rev-vdW-DF2 gives In2PBr (P-6m2) a harmonic average of the effective mass of holes over crystal directions of 3.159 m0. mBJ gives strontium aluminum niobate (P4/mmm) (uniaxial [100] strain of -0.75%) a harmonic average of the effective mass of holes over crystal directions of 1.436 m0. revPBE+D3(BJ) predicts that Ge2N2O (Cmc2_1) ((010) biaxial strain, ε = -3%) (remark: doubtful) has a harmonic average of the effective mass of holes over crystal directions of 1.581 m0. GLLB-SC gives wurtzite boron nitride ((11-20) biaxial strain, ε = -0.8%) a harmonic average of the effective mass of holes over crystal directions of 0.674 m0. SCAN gives LaScBr4Cl2 (Pm) (remark: doubtful) a harmonic average of the effective mass of holes over crystal directions of 2.206 m0. r²SCAN+D3(BJ) gives beta-mercurous molybdate (uniaxial [001] strain of +2.4%) a harmonic average of the effective mass of holes over crystal directions of 0.823 m0, a strain energy E_s of 0.591 meV/atom and a uniaxial stress (tension positive) of 0.506 GPa. PBEsol gives Sc3BN4 (Pm) (at 3 GPa) a harmonic average of the effective mass of holes over crystal directions of 0.967 m0. PBE+D3(BJ) gives vanadium oxytrifluoride (P2_1/c) ((010) biaxial strain, ε = -1.5%) (remark: doubtful) a harmonic average of the effective mass of holes over crystal directions of 6.155 m0. LDA predicts that cubic lead hafnate (remark: doubtful) has a harmonic average of the effective mass of holes over crystal directions of 0.465 m0. rSCAN gives Ag2VNbO6 (Fm-3m) a harmonic average of the effective mass of holes over crystal directions of 1.650 m0. r²SCAN+rVV10 predicts that ordered PbS0.25Se0.75 (Pmm2) (remark: doubtful) has a harmonic average of the effective mass of holes over crystal directions of 0.128 m0. LDA predicts that PZT 50/50 (Pmm2) ((100) biaxial strain, ε = -1.5%) (remark: doubtful) has a harmonic average of the effective mass of holes over crystal directions of 0.703 m0. PBEsol gives PbZnSSe (P3m1) (on the lattice of PbCdSSe) a harmonic average of the effective mass of holes over crystal directions of 0.635 m0. LDA predicts that Li2VNbO6 (R3) has a harmonic average of the effective mass of holes over crystal directions of 1.888 m0. Experimentally, TiO2 (anatase, I41/amd) has a hole mass of 0.8 m_e (298 K). PBE predicts that rutile (titanium dioxide) has a harmonic average of the effective mass of holes over crystal directions of 3.179 m0. PBE+D3(BJ) predicts that WMo3S8 (P-6m2) (+0.75% uniaxial strain along [11-20]) has a harmonic average of the effective mass of holes over crystal directions of 0.697 m0, a strain energy E_s of 0.657 meV/atom and a uniaxial stress (tension positive) of 1.685 GPa.